First-principles data

quartz (silica) [P3₂21, No. 154], B_Si-Cuᵢ, charge -1, spin 1/2, about C2 symmetry, nucleus: O with 2 Si at 1.60 to 1.71 Å, 2.57 Å from the atom with the most spin, mean of 2 alike
functional: HSE
remark: this charge is never the stable one
smallest-magnitude principal value of the ¹⁷O hyperfine tensor: -92.6 MHz
intermediate-magnitude principal value of the ¹⁷O hyperfine tensor: -93.6 MHz
principal component of A(¹⁷O) with the largest absolute value: -165 MHz
core correction A_1c to the ¹⁷O Fermi-contact hyperfine coupling: 18.6 MHz

sinoite (disilicon dinitride oxide), point defect B_Si, charge +1, spin 1, about C1 symmetry, nucleus: O with 2 Si at 1.61 to 1.65 Å, 2.68 Å from the atom with the most spin
functional: HSE
smallest-magnitude principal value of the ¹⁷O hyperfine tensor: -3.77 MHz
intermediate-magnitude principal value of the ¹⁷O hyperfine tensor: -4.08 MHz
principal component of A(¹⁷O) with the largest absolute value: -10.6 MHz
core correction A_1c to the ¹⁷O Fermi-contact hyperfine coupling: 1.72 MHz

monoclinic hafnium oxide, Hᵢ-Nᵢ, charge +1, spin 1/2, about C1 symmetry, nucleus: O with 3 Hf at 2.05 to 2.16 Å, 2.4 Å from the atom with the most spin
functional: HSE
remark: this charge is never the stable one
smallest-magnitude principal value of the ¹⁷O hyperfine tensor: -5.81 MHz
intermediate-magnitude principal value of the ¹⁷O hyperfine tensor: -6.05 MHz
principal component of A(¹⁷O) with the largest absolute value: -55.1 MHz
core correction A_1c to the ¹⁷O Fermi-contact hyperfine coupling: 13.8 MHz

α-Al2O3 [R-3c], Ge on Al's site next to a vacancy of O, charge 0, spin 1/2, about C1 symmetry, nucleus: O with 4 Al at 1.85 to 1.97 Å, 3.91 Å from the atom with the most spin
functional: HSE
smallest-magnitude principal value of the ¹⁷O hyperfine tensor: -46.3 MHz
intermediate-magnitude principal value of the ¹⁷O hyperfine tensor: -46.5 MHz
principal component of A(¹⁷O) with the largest absolute value: -62.2 MHz
core correction A_1c to the ¹⁷O Fermi-contact hyperfine coupling: 3.35 MHz

InGaZnO₄ (IGZO) [P2/m, No. 10], point defect V_Ga, Ga and Zn ordered in rows, charge -2, spin 1/2, about Cs symmetry, nucleus: O with 3 In at 2.09 to 2.10 Å, 3.22 Å from the atom with the most spin
functional: HSE
remark: this charge is never the stable one; a lower, rearranged state exists; the state is in doubt
smallest-magnitude principal value of the ¹⁷O hyperfine tensor: -1.39 MHz
intermediate-magnitude principal value of the ¹⁷O hyperfine tensor: -1.44 MHz
principal component of A(¹⁷O) with the largest absolute value: -11.9 MHz
core correction A_1c to the ¹⁷O Fermi-contact hyperfine coupling: 2.81 MHz

rutile tin dioxide, point defect C_O, charge -1, spin 1/2, about C2v symmetry, nucleus: O with 3 Sn at 2.04 to 2.11 Å, 3.0 Å from the atom with the most spin, mean of 4 alike
functional: HSE
smallest-magnitude principal value of the ¹⁷O hyperfine tensor: 0.15 MHz
intermediate-magnitude principal value of the ¹⁷O hyperfine tensor: -0.21 MHz
principal component of A(¹⁷O) with the largest absolute value: -4.46 MHz
core correction A_1c to the ¹⁷O Fermi-contact hyperfine coupling: 0.79 MHz

wurtzite ZnO [P63mc], N on O's site, charge +1, spin 1, about C1 symmetry, nucleus: O with 4 Zn at 1.96 to 1.99 Å, 3.12 Å from the atom with the most spin
functional: HSE
remark: this charge is never the stable one
smallest-magnitude principal value of the ¹⁷O hyperfine tensor: 0.06 MHz
intermediate-magnitude principal value of the ¹⁷O hyperfine tensor: 0.22 MHz
principal component of A(¹⁷O) with the largest absolute value: -10.7 MHz
core correction A_1c to the ¹⁷O Fermi-contact hyperfine coupling: 2.92 MHz

tetragonal strontium titanate [I4/mcm, No. 140], point defect Mg_Ti, charge -1, spin 1/2, about C1 symmetry, nucleus: O with 2 Ti at 1.88 to 2.03 Å and 2 Sr at 2.63 to 2.66 Å, 2.77 Å from the atom with the most spin
functional: HSE
remark: this charge is never the stable one; some of the distortion may be the host's own
smallest-magnitude principal value of the ¹⁷O hyperfine tensor: 0.90 MHz
intermediate-magnitude principal value of the ¹⁷O hyperfine tensor: 1.61 MHz
principal component of A(¹⁷O) with the largest absolute value: -7.77 MHz
core correction A_1c to the ¹⁷O Fermi-contact hyperfine coupling: 2.26 MHz

MgO (magnesium oxide) [Fm3̄m, No. 225], point defect Oᵢ, charge +1, spin 1/2, about C2h symmetry, nucleus: O with 1 O at 1.32 Å and 3 Mg at 1.95 to 2.12 Å, part of the defect and with the most spin, mean of 2 alike
functional: HSE
smallest-magnitude principal value of the ¹⁷O hyperfine tensor: 39.8 MHz
intermediate-magnitude principal value of the ¹⁷O hyperfine tensor: 41.2 MHz
principal component of A(¹⁷O) with the largest absolute value: -172 MHz
core correction A_1c to the ¹⁷O Fermi-contact hyperfine coupling: 57.5 MHz

zircon-type hafnium silicate, point defect F_O, charge 0, spin 1/2, about Cs symmetry, nucleus: O with 1 Si at 1.62 Å and 2 Hf at 2.10 to 2.30 Å, 1.62 Å from the atom with the most spin, mean of 2 alike
functional: HSE
remark: this charge is never the stable one
smallest-magnitude principal value of the ¹⁷O hyperfine tensor: -30.2 MHz
intermediate-magnitude principal value of the ¹⁷O hyperfine tensor: -30.6 MHz
principal component of A(¹⁷O) with the largest absolute value: -55.7 MHz
core correction A_1c to the ¹⁷O Fermi-contact hyperfine coupling: 6.11 MHz

monoclinic zirconia [P2₁/c, No. 14], point defect Ti_Zr, charge +1, spin 1/2, about C1 symmetry, nucleus: O with 3 Zr at 2.04 to 2.17 Å, 2.77 Å from the atom with the most spin
functional: HSE
remark: a lower, rearranged state exists
smallest-magnitude principal value of the ¹⁷O hyperfine tensor: 0.22 MHz
intermediate-magnitude principal value of the ¹⁷O hyperfine tensor: 0.40 MHz
principal component of A(¹⁷O) with the largest absolute value: -17.0 MHz
core correction A_1c to the ¹⁷O Fermi-contact hyperfine coupling: 4.76 MHz

HfZrO₄ (HZO) [Pc, No. 7], point defect N_O, polar orthorhombic phase, Hf and Zr in alternate (001) planes, charge 0, spin 1/2, on the O site with 2 Hf and 1 Zr at a mean 2.11 Å, about C1 symmetry, nucleus: O with 2 Zr at 2.03 to 2.15 Å and 1 Hf at 2.13 Å, 2.82 Å from the atom with the most spin
functional: HSE
remark: this charge is never the stable one
smallest-magnitude principal value of the ¹⁷O hyperfine tensor: -5.16 MHz
intermediate-magnitude principal value of the ¹⁷O hyperfine tensor: -5.26 MHz
principal component of A(¹⁷O) with the largest absolute value: -17.6 MHz
core correction A_1c to the ¹⁷O Fermi-contact hyperfine coupling: 3.20 MHz

monoclinic gallium oxide, point defect Zn_Ga, charge 0, spin 1/2, on the Ga site with 4 O at a mean 1.84 Å, about Cs symmetry, nucleus: O with 1 Zn at 2.02 Å and 2 Ga at 2.04 to 2.05 Å, with the most spin
functional: HSE
smallest-magnitude principal value of the ¹⁷O hyperfine tensor: 76.4 MHz
intermediate-magnitude principal value of the ¹⁷O hyperfine tensor: 77.0 MHz
principal component of A(¹⁷O) with the largest absolute value: -310 MHz
core correction A_1c to the ¹⁷O Fermi-contact hyperfine coupling: 111 MHz

diamond cubic silicon, Hᵢ-Oᵢ, charge 0, spin 1/2, about Cs symmetry, nucleus: O with 2 Si at 1.62 to 1.65 Å, part of the defect, 2.99 Å from the atom with the most spin
functional: HSE
remark: this charge is never the stable one; probably depends on the cell's size
smallest-magnitude principal value of the ¹⁷O hyperfine tensor: -8.75 MHz
intermediate-magnitude principal value of the ¹⁷O hyperfine tensor: -8.94 MHz
principal component of A(¹⁷O) with the largest absolute value: -9.16 MHz
core correction A_1c to the ¹⁷O Fermi-contact hyperfine coupling: -0.53 MHz

cubic yttrium oxide [Ia3̄, No. 206], point defect N_O, charge +3, spin 1, about C1 symmetry, nucleus: O with 1 N at 1.26 Å and 3 Y at 2.38 to 2.65 Å, 1.26 Å from the atom with the most spin
functional: HSE
remark: this charge is never the stable one
smallest-magnitude principal value of the ¹⁷O hyperfine tensor: 24.3 MHz
intermediate-magnitude principal value of the ¹⁷O hyperfine tensor: -45.0 MHz
principal component of A(¹⁷O) with the largest absolute value: -50.6 MHz
core correction A_1c to the ¹⁷O Fermi-contact hyperfine coupling: 38.7 MHz

bixbyite indium oxide [Ia3̄, No. 206], point defect Cr_In, charge 0, spin 3/2, on the In site with 6 O at a mean 2.18 Å, about S6 symmetry, nucleus: O with 1 Cr at 2.05 Å and 3 In at 2.16 to 2.23 Å, 2.05 Å from the atom with the most spin, mean of 6 alike
functional: HSE
smallest-magnitude principal value of the ¹⁷O hyperfine tensor: 1.14 MHz
intermediate-magnitude principal value of the ¹⁷O hyperfine tensor: 1.48 MHz
principal component of A(¹⁷O) with the largest absolute value: 4.81 MHz
core correction A_1c to the ¹⁷O Fermi-contact hyperfine coupling: -0.73 MHz